Calculated properties

DFT-r2SCAN run on NiAl (space group Pm-3m), Ru-O complex (substitutional Ru and off-center substitutional O on two Ni sites), CsCl-type, supercell with 108 lattice sites finished: Ru-O distance (in the most stable configuration found) = 4.15 Å